With r2SCAN, we obtain for wurtzite AlN with Ca on 12.5% of the cation sites and Si on 12.5% of the cation sites (stress-free, one quasi-random Al36Ca6Si6N48 cell) (remark: the same calculation in r2SCAN+rVV10 missed its lab check) an electromechanical coupling kt² of 6.2 %. Calculations on a V<sub>N</sub>-Mg<sub>Si</sub> pair in beta-Si<sub>3</sub>N<sub>4</sub> (charge -2, spin 1/2, on the N site with 3 Si at a mean 1.73 Å, about Cs symmetry, nucleus: Si with 3 N at 1.78 Å, with the most spin) with r²SCAN on HSE06 geometries yield a net spin on the atom (in its Voronoi cell) of 0.300 electrons.